MgCdSe2 (space group P3m1, no. 156), fixed MgZnSe2 cell
functional: DFT-PBEsol
average nearest-neighbor distance: 2.489 Å
mean bond length between the Cd site and its 4 nearest neighbours: 2.541 Å

LiGa2 (space group Fm-3m, no. 225), fixed AuGa2 cell
functional: DFT-PBEsol
average nearest-neighbor distance: 2.635 Å
mean bond length between the Li site and its 8 nearest neighbours: 2.635 Å

BaAu2 (space group P6/mmm, no. 191), biaxially strained by +1% in the (10-10) plane, cell otherwise fixed
functional: DFT-PBEsol
average nearest-neighbor distance: 2.998 Å
shortest Au–neighbor distance in the first coordination shell: 2.771 Å
longest Au–neighbour distance in the first coordination sphere: 2.772 Å

ScCu2In (space group Fm-3m, no. 225), fixed TiCu2In cell
functional: DFT-PBEsol
average nearest-neighbor distance: 2.664 Å
mean bond length between the Sc site and its 8 nearest neighbours: 2.664 Å

HfZrCO (space group P4/mmm, no. 123), fixed HfZrCN cell
functional: DFT-PBEsol
average nearest-neighbor distance: 2.290 Å
mean bond length between the O site and its 6 nearest neighbours: 2.292 Å

YZnSn (space group P6_3mc, no. 186), fixed YAuSn cell
functional: DFT-PBEsol
average nearest-neighbor distance: 2.868 Å
mean bond length between the Zn site and its 7 nearest neighbours: 3.003 Å

AlB2-type scandium diboride (space group P6/mmm, no. 191), under +4.5% shear between [11-20] and [0001]
functional: DFT-PBEsol
average nearest-neighbor distance: 2.023 Å
shortest B–neighbor distance in the first coordination shell: 1.805 Å
longest B–neighbour distance in the first coordination sphere: 1.806 Å

WMoC (space group P3m1, no. 156), fixed HfMoC cell
functional: DFT-PBEsol
average nearest-neighbor distance: 2.157 Å
mean bond length between the W site and its 3 nearest neighbours: 2.154 Å

Hg2STe (space group P-4m2, no. 115), fixed Cd2STe cell
functional: DFT-PBEsol
average nearest-neighbor distance: 2.622 Å
mean bond length between the Hg site and its 4 nearest neighbours: 2.674 Å

L12 LaPd3 (space group Pm-3m, no. 221), biaxially strained by -3.6% in the (001) plane, cell otherwise fixed
functional: DFT-PBEsol
average nearest-neighbor distance: 2.829 Å
shortest Pd–neighbor distance in the first coordination shell: 2.829 Å
longest Pd–neighbour distance in the first coordination sphere: 2.883 Å

Ta2RuAl (space group I4/mmm, no. 139), fixed Ta2RuCu cell
functional: DFT-PBEsol
average nearest-neighbor distance: 2.745 Å
mean bond length between the Al site and its 12 nearest neighbours: 2.767 Å

Al3PSb2 (space group I-4m2, no. 119), under +2.25% shear between [001] and [100]
functional: DFT-PBEsol
average nearest-neighbor distance: 2.532 Å
shortest Sb–neighbor distance in the first coordination shell: 2.624 Å
longest Sb–neighbour distance in the first coordination sphere: 2.646 Å

Ca3PCl3 perovskite, biaxially strained by +3% in the (001) plane, cell otherwise fixed
functional: DFT-PBEsol
average nearest-neighbor distance: 2.825 Å
shortest P–neighbor distance in the first coordination shell: 2.813 Å
longest P–neighbour distance in the first coordination sphere: 2.897 Å

CuAu-ordered GaAlAs2, -3.6% uniaxial deformation along [001], cell otherwise fixed
functional: DFT-PBEsol
average nearest-neighbor distance: 2.424 Å
shortest As–neighbor distance in the first coordination shell: 2.423 Å
longest As–neighbour distance in the first coordination sphere: 2.428 Å

barium trisulfide (space group P-42_1m, no. 113), biaxially strained by -3% in the (110) plane, cell otherwise fixed
functional: DFT-PBEsol
average nearest-neighbor distance: 2.337 Å
shortest Ba–neighbor distance in the first coordination shell: 3.118 Å
longest Ba–neighbour distance in the first coordination sphere: 3.451 Å

rocksalt strontium telluride (space group Fm-3m, no. 225), biaxially strained by +1.6% in the (001) plane, cell otherwise fixed
functional: DFT-PBEsol
average nearest-neighbor distance: 3.307 Å
shortest Te–neighbor distance in the first coordination shell: 3.307 Å
longest Te–neighbour distance in the first coordination sphere: 3.360 Å